- Ti₂CN (P4/mmm, #123), (110) surface plane, 6.4 Å thick film: r²SCAN (remark: doubtful: it includes the strain energy of another functional's geometry) surface energy 1.56 J/m²
- chalcopyrite MgSiN₂, (110) surface plane, 9.8 Å thick film: PBEsol (remark: doubtful: it includes the strain energy of another functional's geometry) surface energy 2.18 J/m²
- PdCo (P6̄m2, #187), (112̄0) surface plane, 5.3 Å thick film: PET-OMat-S (machine-learned potential) surface energy 1.70 J/m²
- PdIr₄ (C2/m, #12), (100) surface plane, 11.9 Å thick film: r²SCAN (remark: doubtful: it includes the strain energy of another functional's geometry) surface energy 2.65 J/m²
- W2CoNi (Pmmm), (110) surface, 8.6 Å film: PBE (remark: doubtful: it includes the strain energy of another functional's geometry) surface energy 2.62 J/m²
- WGeSi (I4mm, #107), (100) surface plane, 8.1 Å thick film: PBE (remark: doubtful: it includes the strain energy of another functional's geometry) surface energy 2.22 J/m²
- GdC2 (I4/mmm), (110) surface, 7.8 Å film: r2SCAN+rVV10 (remark: not the ground state; doubtful: it includes the strain energy of another functional's geometry) surface energy 0.90 J/m²
- WTiO₅ (Pmn2₁, #31), (100) surface plane, 5.7 Å thick film: PET-MAD-S 1.6 (machine-learned potential) surface energy 0.68 J/m²
- θ-Al2O3 (C2/m), (001) surface, 16.5 Å film: PBE surface energy 1.42 J/m² [lab value: Al2O3 (phase not stated): mean surface energy 0.9 J/m²]
- C49 HfSi2 (Cmcm), (001) surface, 5.5 Å film: PET-MAD-S 1.6 (machine-learned potential) surface energy 1.84 J/m²
- Al₃As₂Sb (Imm2, #44), (100) surface plane, 4.1 Å thick film: PBE (remark: doubtful: it includes the strain energy of another functional's geometry) surface energy 0.54 J/m²
- SnPbTe₂ (P4/mmm, #123), (110) surface plane, 9.5 Å thick film: PBEsol surface energy 0.27 J/m²
- TaWO₄ (P4̄2₁m, #113), (100) surface plane, 5.0 Å thick film: r²SCAN (remark: doubtful: it includes the strain energy of another functional's geometry) surface energy 1.60 J/m²
- Bi₂Mg₂Ca (P3̄m1, #164), (0001) surface plane, 7.6 Å thick film: PBEsol surface energy 0.56 J/m²
- NiLaBP (P4/nmm, #129), (100) surface plane, 8.1 Å thick film: MACE-MPA-0 (machine-learned potential) surface energy 1.03 J/m²
- Sc2TiSiO7 (Cm), (010) surface, 4.3 Å film: SevenNet-l3i5 (machine-learned potential) surface energy 1.31 J/m²
- NbTaN (P4/nmm, #129), (100) surface plane, 4.7 Å thick film: r²SCAN (remark: doubtful: it includes the strain energy of another functional's geometry) surface energy 2.59 J/m²
- Ge₃SSeTe (P3m1, #156), (112̄0) surface plane, 7.9 Å thick film: WC (remark: doubtful: it includes the strain energy of another functional's geometry) surface energy 0.38 J/m²
- NiCo₂FeB₂ (Fmm2, #42), (110) surface plane, 5.4 Å thick film: BLYP (remark: doubtful: it includes the strain energy of another functional's geometry) surface energy 1.72 J/m²
- CuNiSb₂ (P3̄m1, #164), (101̄0) surface plane, 10.5 Å thick film: r²SCAN surface energy 0.73 J/m²
- Sc2Ni2Sn (P4/mbm), (100) surface, 3.6 Å film: MACE-MPA-0 (machine-learned potential) surface energy 1.30 J/m²
- L10 PdNi, (110) surface plane, 3.8 Å thick film: MEAM (force field) surface energy 1.72 J/m²
- NbTiGe₂Si₂ (C2, #5), (100) surface plane, 4.3 Å thick film: MACE-MPA-0 (machine-learned potential) surface energy 1.41 J/m²
- orthorhombic FeTe₂, (010) surface plane, 9.2 Å thick film: PBEsol (remark: doubtful) surface energy 1.08 J/m²